hexagonal Ti3ZnC2 (#194) | r2SCAN | net spin moment: 0.00 μB per atom
KBePO4 (Pna21) | r2SCAN | net spin moment: 0.00 μB per atom
Sc2Mg3Ag3 (P4/mmm) | r2SCAN | net spin moment: 0.00 μB per atom
cubic V6AuGa (#200) | r2SCAN | net spin moment: 0.00 μB per atom
Zr5Te6 (P-3m1) | PBEsol | net spin moment: 0.00 μB per atom
orthorhombic KHo2CuSe4 (#63) | r2SCAN (remark: 4f moments left out) | net spin moment: 0.00 μB per atom
Ruddlesden–Popper Ba3Sn2O7 | r²SCAN+rVV10 | net spin moment: 0.00 μB per atom
tetragonal Zr6Fe16Si7 (#139) | r2SCAN | net spin moment: 0.00 μB per atom
orthorhombic Hf2CuGe4 (#63) | r²SCAN+rVV10 | net spin moment: 0.00 μB per atom
InCrCl6 (C2) | r2SCAN | net spin moment: 0.00 μB per atom
Pb2Bi2Te4Se (P-3m1) | HSE06+D3 | net spin moment: 0.00 μB per atom
tetragonal AgGaSnS4 (#82) | r2SCAN | net spin moment: 0.00 μB per atom
monoclinic FePO4·H2O (#15) | r²SCAN+U | net spin moment: 0.00 μB per atom
tetragonal Fe2Co2Al7 (#139) | r2SCAN (remark: the magnetic order is undecided) | net spin moment: 0.00 μB per atom
orthorhombic KAg3Zn2 (#63) | r2SCAN | net spin moment: 0.00 μB per atom
LiBi3O6 (R3) | r²SCANh | net spin moment: 0.00 μB per atom
hexagonal NaCrO2 (sodium chromite) (#194) | r²SCAN+U | net spin moment: 0.00 μB per atom
CsAg6Cl12 (R-3) | r²SCAN+rVV10 | net spin moment: 0.00 μB per atom
cubic Lu3Ni6Al2 (#229) | r2SCAN | net spin moment: 0.00 μB per atom
triclinic Cu3ZnV4O14 (#1) | r²SCANh | net spin moment: 0.05 μB per atom
monoclinic Rb2BaO2 (#14) | PBE0 | net spin moment: 0.00 μB per atom
monoclinic BaBi2O4 (#12) | HSEsol | net spin moment: 0.00 μB per atom
tetragonal SnTe2 (tin ditelluride) (#122) | r2SCAN | net spin moment: 0.00 μB per atom
CaCrO4 (I41/amd) | HSE06+D3 | net spin moment: 0.00 μB per atom